Simulation summary

Compound; System; Theory; Remark; Result
short-circuited Pd(001)/PbTiO3(001)/Pd(001) capacitor with a tetragonal P4mm film; 16 cation planes thick, ending in TiO2 below and PbO above, fcc Pd strained to fit the film, abrupt single-domain model, polarized away from the top interface; r2SCAN+rVV10; not checked against measurements; "out-of-plane strain at the film centre with respect to bulk constrained to the same in-plane lattice -3.8 %; mean out-of-plane polar shift between the cation and anion sublattices in the bulk 0.41 angstrom"
(001)-oriented SrVO3/P4mm-PbZr0.5Ti0.5O3/SrVO3 heterostructure with VO2-terminated electrodes under short-circuit boundary conditions; 17 cation planes thick, ending in PbO, ordered alloy, cubic perovskite SrVO3 strained to fit the film, abrupt single-domain model; r2SCAN+rVV10; not checked against measurements; "out-of-plane strain at the film centre with respect to bulk constrained to the same in-plane lattice -0.8 %; mean out-of-plane polar shift between the cation and anion sublattices in the bulk 0.42 angstrom"
short-circuited Rh(001)/KNbO3(001)/Rh(001) capacitor with a tetragonal P4mm film; 17 cation planes thick, ending in KO, fcc Rh strained to fit the film, abrupt single-domain model; r2SCAN+rVV10; not checked against measurements; "out-of-plane strain at the film centre with respect to bulk constrained to the same in-plane lattice -0.5 %; mean out-of-plane polar shift between the cation and anion sublattices in the bulk 0.14 angstrom"
a shorted capacitor of tetragonal (P4mm) PbTiO3 (001) between Pt(001) electrodes; 17 cation planes thick, ending in PbO, fcc Pt strained to fit the film, single domain, with Ba in place of all the outermost cations at its top interface, polarized toward the top interface; r2SCAN+rVV10; not checked against measurements; "out-of-plane strain at the film centre with respect to bulk constrained to the same in-plane lattice -2.2 %; mean out-of-plane polar shift between the cation and anion sublattices in the bulk 0.41 angstrom"
short-circuited Al(001)/BaTiO3(001)/Al(001) capacitor with a tetragonal P4mm film; 17 cation planes thick, ending in TiO2, fcc Al strained to fit the film, abrupt single-domain model; r2SCAN+rVV10; not checked against measurements; "out-of-plane strain at the film centre with respect to bulk constrained to the same in-plane lattice -0.3 %; mean out-of-plane polar shift between the cation and anion sublattices in the bulk 0.14 angstrom"
(001)-oriented SrRuO3/P4mm-BaTiO3/SrRuO3 heterostructure with RuO2-terminated electrodes under short-circuit boundary conditions; 17 cation planes thick, ending in BaO, cubic perovskite SrRuO3 strained to fit the film, abrupt single-domain model, with La in place of all the outermost cations at its top interface, polarized away from the top interface; r2SCAN+rVV10; not checked against measurements; "out-of-plane strain at the film centre with respect to bulk constrained to the same in-plane lattice -0.3 %; mean out-of-plane polar shift between the cation and anion sublattices in the bulk 0.14 angstrom"
metal–ferroelectric–metal stack (P4mm PbTiO3 (001) film, TiN (001) electrodes, short-circuited); 16 cation planes thick, ending in TiO2 below and PbO above, rock-salt TiN strained to fit the film, abrupt single-domain model, polarized away from the top interface; r2SCAN+rVV10; "not checked against measurements; the electrode is strained by up to 8.1%"; out-of-plane strain at the film centre with respect to bulk constrained to the same in-plane lattice -1.2 %
a shorted capacitor of tetragonal (P4mm) PbTiO3 (001) between SrO-ended SrRuO3(001) electrodes; 17 cation planes thick, ending in TiO2, cubic perovskite SrRuO3 strained to fit the film, abrupt single-domain model, with Al in place of all the outermost cations at its top interface, polarized toward the top interface; r2SCAN+rVV10; not checked against measurements; "out-of-plane strain at the film centre with respect to bulk constrained to the same in-plane lattice -1.6 %; mean out-of-plane polar shift between the cation and anion sublattices in the bulk 0.41 angstrom"